Calculations on the gas-phase oxidative addition Rh(CH2CHCH2)(CO)2 + N2H4 → Rh(CH2CHCH2)(NH2)2(CO)2 with r2SCAN-D4//ωB97X-D3(BJ) (remark: the same calculation in ωB97M-V missed its lab check on transition metals' reaction enthalpies; a species has a lower, rearranged form) yield a ΔH$_{rxn}$ at 298 K of 11.6 kJ mol⁻¹.
Calculations on Si on Hf's site near the interface of monoclinic HfO2(001) on amorphous SiO2 (in monoclinic HfO$_{2}$, 3.9 Å from interface 1, at a 7-O coordinated site) with HSE06 (remark: one site in one model; includes a wider rearrangement of the stack; this method missed its lab check) yield a spacing of the (q/q−1) and (q+1/q) charge transition levels, U_eff = ε(q/q−1) − ε(q+1/q), at q = 0 of 3.56 eV.